Simulation summary

* clean InN(10-10), reaction PH3(g) → PH2* + H* (dissociative adsorption; PH2 goes to the N atom and H to the In atom) at two bonded surface atoms (bare In and bare N), 1.61 nm² cell: r²SCAN+rVV10 length of the newly formed P-N bond in the product 1.67 Å, length of the newly formed H-In bond in the product 1.73 Å